First-principles data

monoclinic Y$_{8}$Si$_{7}$O$_{25}$(SO$_{3}$) (#8) by r2SCAN0 => calculated bandgap energy 6.35 eV
monoclinic ordered Sr$_{0.5}$Ca$_{0.5}$O$_{2}$ (#5) by r²SCAN => calculated bandgap energy 3.54 eV
orthorhombic ZnInAsSe (#31) by HSE => calculated bandgap energy 1.05 eV
Sr2Cu(BO3)2 (P21/c) by HSE => calculated bandgap energy 3.76 eV
triclinic Li$_{2}$Mn$_{3}$O$_{7}$ (#2) by r²SCAN => calculated bandgap energy 2.09 eV
monoclinic Pb$_{7}$ZnTi$_{12}$O$_{32}$ (#8) by HSE06+D3 => calculated bandgap energy 2.85 eV
monoclinic Zn$_{3}$Al$_{2}$Te$_{6}$ (#5) by HSE => calculated bandgap energy 2.29 eV
monoclinic K$_{2}$Zn$_{3}$SnP$_{4}$ (#8) by HSE => calculated bandgap energy 0.91 eV
BaSrLuBiO6 (Pc) by HSE => calculated bandgap energy 3.43 eV
cubic Mg$_{2}$Ge$_{3}$O$_{8}$ (#212) by HSEsol => calculated bandgap energy 5.51 eV
tetragonal ScInS$_{3}$ (#141) by r²SCAN => calculated bandgap energy 1.83 eV
rhombohedral Sc$_{3}$Fe$_{7}$B$_{2}$ (#166) by r²SCAN => calculated bandgap energy 0.00 eV
cubic Rb$_{3}$BiSe$_{3}$ (#198) by HSE => calculated bandgap energy 2.89 eV
Ti3Zn2N (P4132) by r²SCAN => calculated bandgap energy 0.00 eV
Ag2SnSe2S (Cmc21) by r²SCAN => calculated bandgap energy 0.26 eV
hexagonal Sc$_{2}$NbAlB$_{8}$ (#191) by r²SCAN => calculated bandgap energy 0.00 eV
tetragonal Nb$_{3}$Sb (#121) by r²SCAN => calculated bandgap energy 0.00 eV [measured: Nb3Sb (phase not stated): band gap 0 eV (a metal, no gap)]
Ba3MgNb2O9 (P-3m1) by DD-RSH-CAM with spin-orbit coupling => calculated bandgap energy 5.36 eV
triclinic GeTe$_{3}$ (#1) by HSE => calculated bandgap energy 0.21 eV
orthorhombic NaSbO$_{2}$ (#61) by HSE => calculated bandgap energy 4.36 eV
Mg2ZnS3 (Cmc21) by HSE => calculated bandgap energy 4.24 eV
telluronevskite (Bi3TeSe2) (P-3m1) by rev-vdW-DF2 => calculated bandgap energy 0.00 eV
rhombohedral SrHf$_{4}$Se$_{8}$ (#166) by r²SCAN => calculated bandgap energy 0.00 eV
orthorhombic YCuSn$_{2}$ (#63) by r²SCAN => calculated bandgap energy 0.00 eV